With optPBE-vdW, we obtain for MnFe4 (R-3m) a DOS near EF (about ±0.2 eV) of 1.069 states/eV per atom, a spin polarization P close to the Fermi level of 42.82 % and a largest local spin magnetic moment μ_spin of 1.990 μ_B.

Calculations on BaGa2GeIn (C2) with mBEEF yield a DOS near EF (about ±0.2 eV) of 0.273 states/eV per atom.

With HSEsol, we obtain for the (110) surface of Rh3Cu7 (C2/m) (14.1 Å film) a DOS near EF (about ±0.2 eV) of 0.472 states/eV per atom.

Calculations on LaPd2Sb2Zr(11-20) surface (P-3m1) (film thickness 9.1 Å) with GGA-PBEsol yield a DOS near EF (about ±0.2 eV) of 0.741 states/eV per atom.

Calculations on GaPdSc(001) surface (Pnma) (film thickness 11.2 Å) with SOGGA yield a DOS near EF (about ±0.2 eV) of 0.812 states/eV per atom.

With GGA-PBEsol, we obtain for the (001) surface of Cr2Hf2C3 (C2/m) (14.5 Å film) a DOS near EF (about ±0.2 eV) of 0.577 states/eV per atom, a spin polarization P close to the Fermi level of -5.62 % and a largest local spin magnetic moment μ_spin of 1.206 μ_B.

Calculations on AgAuMgY(110) surface (F-43m) (film thickness 4.9 Å) with HSE12+SOC yield a DOS near EF (about ±0.2 eV) of 0.611 states/eV per atom.

With r²SCAN, we obtain for CrHf2Si2(100) surface (P4/mbm) (film thickness 6.4 Å) a DOS near EF (about ±0.2 eV) of 0.576 states/eV per atom, a spin polarization P close to the Fermi level of -21.72 % and a largest local spin magnetic moment μ_spin of 3.245 μ_B.

Calculations on HfN4NbTa2(11-20) surface (P3m1) (film thickness 6.0 Å) with GGA-PBEsol yield a DOS near EF (about ±0.2 eV) of 0.546 states/eV per atom.

Calculations on the (100) surface of CaMg2Zn9 (C2/m) (8.5 Å film) with BEEF-vdW yield a DOS near EF (about ±0.2 eV) of 0.392 states/eV per atom.

With HISS, we obtain for Au4NiY5(101) surface (P4/mmm) (film thickness 10.3 Å) a DOS near EF (about ±0.2 eV) of 0.478 states/eV per atom.

With r²SCAN, we obtain for Nb2O6Ta(001) surface (P4_2/mnm) (film thickness 17.5 Å) a DOS near EF (about ±0.2 eV) of 0.336 states/eV per atom.

Calculations on La2O(110) surface (P4/mmm) (film thickness 12.8 Å) with HSE yield a DOS near EF (about ±0.2 eV) of 0.697 states/eV per atom.

With GGA-PBEsol, we obtain for As6La5Y(010) surface (C2/m) (film thickness 19.3 Å) a DOS near EF (about ±0.2 eV) of 0.233 states/eV per atom.

Calculations on a (110) film of Pt4Rh (~9 Å slab cut parallel to {210} of the cubic parent structure, with Ni occupying the outermost Pt sites) with GGA-PBEsol yield a DOS near EF (about ±0.2 eV) of 1.957 states/eV per atom, a spin polarization P close to the Fermi level of -11.90 % and a largest local spin magnetic moment μ_spin of 0.541 μ_B.

Calculations on Ga2GeSr2(010) surface (C2/m) (film thickness 6.3 Å) with r²SCAN yield a DOS near EF (about ±0.2 eV) of 0.500 states/eV per atom.

Calculations on AuCoSn4 (P4/mmm) with r2SCAN+rVV10 yield a DOS near EF (about ±0.2 eV) of 0.425 states/eV per atom.

With MGGAC, we obtain for ordered WGe0.5Si1.5(010) surface (Immm) (film thickness 11.9 Å) a DOS near EF (about ±0.2 eV) of 0.320 states/eV per atom.

With r²SCAN, we obtain for CuO6Ru2(100) surface (P4_2/mnm) (film thickness 6.7 Å) a DOS near EF (about ±0.2 eV) of 0.618 states/eV per atom.

Calculations on PtSe4Y5(100) surface (I4/mmm) (film thickness 8.0 Å) with GGA-PBEsol yield a DOS near EF (about ±0.2 eV) of 0.666 states/eV per atom.

With r²SCAN, we obtain for D03 Ta3W(110) surface (film thickness 6.9 Å) a DOS near EF (about ±0.2 eV) of 1.108 states/eV per atom.

Calculations on CuPt2Si2Sr(10-10) surface (P-3m1) (film thickness 14.4 Å) with GGA-PBEsol yield a DOS near EF (about ±0.2 eV) of 0.473 states/eV per atom.

With HSE, we obtain for ZrTaAg (P4/nmm) a DOS near EF (about ±0.2 eV) of 0.676 states/eV per atom.

With vdW-DF2, we obtain for CoHfNiZr (Amm2) a DOS near EF (about ±0.2 eV) of 0.813 states/eV per atom and an average vF of 3.032 10⁵ m/s.

Calculations on the (111) surface of IrRh3 (Pm-3m) (4.4 Å film) with HSE12s yield a DOS near EF (about ±0.2 eV) of 0.967 states/eV per atom.

Calculations on the (110) surface of FeNiCu2 (P4mm) (3.5 Å film) with r²SCAN yield a DOS near EF (about ±0.2 eV) of 0.664 states/eV per atom, a spin polarization P close to the Fermi level of -54.49 % and a largest local spin magnetic moment μ_spin of 3.178 μ_B.

With HSE, we obtain for Al8Si(101) surface (I4/mmm) (film thickness 14.4 Å) (remark: doubtful) a DOS near EF (about ±0.2 eV) of 0.398 states/eV per atom.

With HSE03, we obtain for Fe5NiPd3Pt (P4mm) a DOS near EF (about ±0.2 eV) of 0.476 states/eV per atom, a spin polarization P close to the Fermi level of -56.23 % and a largest local spin magnetic moment μ_spin of 3.472 μ_B.

With MS1, we obtain for Al8In(100) surface (I4/mmm) (film thickness 8.8 Å) a DOS near EF (about ±0.2 eV) of 0.362 states/eV per atom.

With GGA-PBEsol, we obtain for Fe5Sn (P-3m1) a DOS near EF (about ±0.2 eV) of 0.795 states/eV per atom, a spin polarization P close to the Fermi level of -22.91 %, a G_Hill of 67.93 GPa, a Hill-averaged Young's modulus of 179.8 GPa, a C11 of 317.3 GPa and a C12 of 131.2 GPa.

Calculations on Al7Ta6(10-11) surface (R-3m) (film thickness 8.7 Å) with GGA-PBEsol yield a DOS near EF (about ±0.2 eV) of 0.630 states/eV per atom.

Calculations on the (10-10) surface of V2W (P-3m1) (14.7 Å film) with r2SCAN+D3(BJ) yield a DOS near EF (about ±0.2 eV) of 1.216 states/eV per atom.